bixbyite yttrium oxide, N–Al complex (NO–AlY), charge +3, C1 symmetry, local vibrational mode: the 2nd highest of 6 / r2SCAN / normalized kinetic energy distribution (KED) weight in the mode for a neighboring O atom 1.76 Å away from the defect's Al: 0.44 / kinetic energy distribution (KED) fraction for the Al atom in the defect: 0.39 / normalized kinetic energy distribution (KED) weight in the mode for a neighboring O atom 1.77 Å away from the defect's Al: 0.11 / angle between ⟨110⟩ and the displacement of the defect Al atom: 6 °
zinc-blende indium phosphide, P–C complex (PIn–CP), charge +1, C3v symmetry, local vibrational mode: the 8th highest of 8 found about its light atoms, 2-fold degenerate, in a phonon gap / r2SCAN (remark: further local modes may be missing) / kinetic energy distribution (KED) fraction for the P atom in the defect: 0.22 / mode kinetic energy fraction on the largest contributor of the 3 P neighbors 2.33 Å from the defect's P: 0.20 / proportion of the mode's vibrational kinetic energy localised on one P neighbour 2.33 Å from the P of the defect (2nd highest of 3 such neighbours): 0.17 / proportion of the mode's vibrational kinetic energy localized on one P neighbor 2.33 Å from the P of the defect (3rd highest of 3 such neighbors): 0.14 / kinetic energy distribution (KED) fraction for the C atom in the defect: 0.02
hexagonal gallium nitride, Sc–B complex (ScGa–BGa), charge +1, Cs symmetry, local vibrational mode: the 2nd highest of 8 / r2SCAN / kinetic energy distribution (KED) fraction for the B atom in the defect: 0.67 / proportion of the vibrational mode's kinetic energy carried by an N neighbour 1.53 Å away from the B of the defect (greater share of 2 such neighbours): 0.13 / kinetic energy distribution (KED) fraction for the more weakly contributing of 2 N atoms located 1.53 Å from the defect B: 0.13 / normalized kinetic energy distribution (KED) weight in the mode for a neighboring N atom 1.49 Å away from the defect's B: 0.02 / vibration angle of the defect's B atom with respect to the c-axis: 90 °
bixbyite In2O3 (space group Ia-3), Ti on In's site next to interstitial O, charge -1, C1 symmetry, local vibrational mode: the 2nd highest of 4, mostly of atoms other than the defect's O / r2SCAN / squared amplitude of the normalized mass-weighted eigenvector on one O atom at a distance of 2.44 Å from the defect O: 0.42 / squared amplitude of the normalized mass-weighted eigenvector on one O atom at a distance of 2.48 Å from the defect O: 0.25 / kinetic energy distribution (KED) fraction for the O atom in the defect: 0.07 / mode KE fraction on one nearby O: 0.04 / squared amplitude of the normalized mass-weighted eigenvector on one O atom at a distance of 2.38 Å from the defect O: 0.04 / kinetic energy distribution (KED) fraction for one titanium atom 1.79 Å from the defect's oxygen: 0.03
hexagonal La2O3 (space group P-3m1), Al on La's site next to Hf on La's site, charge +1, C1 but nearly Cs symmetry, local vibrational mode: the highest of 5, mainly a stretch of O-Al / r2SCAN / highest single-atom kinetic energy fraction of the mode among 3 O neighbors at 1.81 Å from the defect Al atom: 0.66 / kinetic energy distribution (KED) fraction for the Al atom in the defect: 0.14 / fraction of the mode's kinetic energy on an O atom 1.81 Å from the defect's Al (2nd largest fraction among 3 such atoms): 0.05 / fractional contribution to the mode's kinetic energy from the 3rd largest contributor of 3 oxygen atoms 1.81 Å from the defect's aluminum: 0.04 / normalised kinetic energy distribution (KED) weight of the O atom contributing more to the mode out of 2 nearby: 0.02 / fraction of the mode's kinetic energy on a nearby O atom (smaller contribution of 2 such atoms): 0.02
zinc-blende ZnS, vacancy–Al complex (VZn–AlZn), charge -1, Cs symmetry, local vibrational mode: the highest of 5 found about its light atoms, mainly a stretch of S-Al / r2SCAN (remark: the defect has a further local mode, which wasn't calculated) / kinetic energy distribution (KED) fraction for the Al atom in the defect: 0.60 / normalized kinetic energy distribution (KED) weight in the mode for a neighboring S atom 2.21 Å away from the defect's Al: 0.35 / angle between ⟨111⟩ and the displacement of the defect Al atom: 2 °
4H-silicon carbide (space group P63mc), vacancy–Al complex (VC–AlSi), 4H polytype, charge -1, Cs symmetry, local vibrational mode: the only one, mostly of atoms other than the defect's Al, in a phonon gap / r2SCAN (remark: the ground state's spin is unsure) / kinetic energy distribution (KED) fraction for one carbon atom 2.04 Å from the defect's aluminum: 0.63 / mode KE fraction on one nearby Si: 0.08 / kinetic energy distribution (KED) fraction for the Al atom in the defect: 0.04
wurtzite zinc oxide, Li–Ag complex (Li_i–Ag_Zn), charge +1, Cs symmetry, local vibrational mode: the 4th highest of 5, mostly of atoms other than the defect's Li, in a phonon gap / r2SCAN / proportion of the vibrational mode's kinetic energy carried by an O neighbour 1.84 Å away from the Li of the defect (greater share of 2 such neighbours): 0.31 / kinetic energy distribution (KED) fraction for the more weakly contributing of 2 O atoms located 1.84 Å from the defect Li: 0.30 / kinetic energy distribution (KED) fraction for the Li atom in the defect: 0.09 / mode KE fraction on one Zn at 2.46 Å from defect Li (higher of 2 values): 0.03 / kinetic energy distribution (KED) fraction for one zinc atom 2.44 Å from the defect's lithium: 0.03 / squared amplitude of the normalised mass-weighted eigenvector on a Zn atom 2.46 Å from the defect Li, smaller of 2 such values: 0.03